Calculations on a surface Cu atom (bonded to 9 Cu, and to Al of the adsorbate; 0.1 Å below the adsorbate-free surface's top heavy atom) beside intact adsorbed AlCl3 on clean Cu(111) (adsorbed at a surface density of 1.14 × 10¹⁴ per cm²) with r2SCAN on r2SCAN+rVV10 geometries yield a ground-state Bader charge of Cu of -0.40 e and a QTAIM charge of Cu in the presence of the core hole, including the hole's charge of 0.09 e.